Calculated properties

Mn at the Rh(111)/bilayer graphene coincidence interface, 0.81 nm² per solute atom, 13:16 coincidence of surface unit cells, 13.9° in-plane rotation, strain in graphene of -1.6% and -1.6% by RPBE+D4 (remark: the same calculation in r2SCAN missed its lab check; an idealized interface, with no sites tried inside the graphene; its dispersion energy is unsure; its electronic state is unsure) => Rice-Wang change in the work of separation per solute atom (negative if embrittling) (solute on the Rh fracture surface) -0.10 eV
molybdenum phosphide in P-6m2, WC structure, sheared on the (0001) plane in the [1-100] direction, all other stresses zero by r2SCAN meta-GGA => shortest Mo-P distance (among the unstrained crystal's neighbours, at the highest stress) 2.31 Å, longest Mo-P distance (among the unstrained crystal's neighbours, at the highest stress) 2.80 Å
reaction SiH3CH3* → CH3* + SiH3* on Si-terminated MnP-type RhSi(011) (axes b < a < c) precovered with 4.4 PF3 per nm², supercell area of 1.58 nm² by optB88-vdW//rev-vdW-DF2 (remark: not checked against measurements) => reaction energy (each species adsorbed separately) -0.16 eV
nickel thermal ALD on the Ni(111) surface by alternating Ni(CH2CHCH2)2 and (CH3)3CNH2 pulses, doses: 10 Pa for 2 s then 100 Pa for 10 s, with 5 s purges by a mean-field microkinetic model on RPBE//rev-vdW-DF2 (worse than guessing on published processes) (remark: this model missed its lab check; the model has no sink for the precursor's carbon, so any that stays limits growth; no growth of Ni; that may be false, as this functional puts deposition too far uphill) => net Ni growth per cycle (100 °C) 0.00 atoms/nm²
silicon in Fd-3m, interstitial He at the 30° Shockley partial, Burgers vector 1/6⟨112⟩, line along ⟨110⟩, glide plane (111), core structure: glide set, with its core atoms paired along the line, one defect per 15.4 Å of line by HSE06 on r2SCAN geometries (remark: the same calculation in r2SCAN missed its lab check) => binding energy to the dislocation (positive if they attract, charge 0) 0.68 eV
Pca2₁ Hf0.5Zr0.5O2 with Al on 6.25% and P on 6.25% of the cation sites, 0 GPa, Hf14Zr14Al2P2O64 quasirandom supercell, single configuration, single domain, 1-axis on the long axis, 3-axis on the polarization vector as defined from cubic fluorite by GGA-PBEsol (remark: not checked against measurements; uncertain, as one strain is very soft; functionals disagree widely) => piezoelectric constant d33 0.5 pm/V
amorphous Ga-Zn-O with Ga:Zn = 1:2, H atom (of a hydroxyl; nearest O at 0.979 and 1.89 Å; its O has Zn at 2.04 Å (which has 4 O), Zn at 2.05 Å (4 O), Zn at 2.12 Å (4 O)) at interstitial H (charge +1; as a hydroxyl; nearest metals Zn at 2.3 Å, Zn at 2.4 Å, Ga at 2.5 Å, Zn at 2.5 Å and Zn at 2.5 Å) by LAK on r2SCAN geometries (remark: such values missed their lab check, which had only other elements; a learned potential made the glass) => quadrupole coupling C_Q of ²H 0.249 MHz, field-gradient asymmetry η 0.08
B replacing one Ge atom near the interface of the GeO2/Ge(001) stack after H addition, Ge side of interface 1, d = 3.6 Å by HSE06 hybrid DFT (remark: one site in one model) => net spin moment (charge state -1) 1 μB, largest Hirshfeld spin of one atom, on Ge (charge state -1) 0.39 μB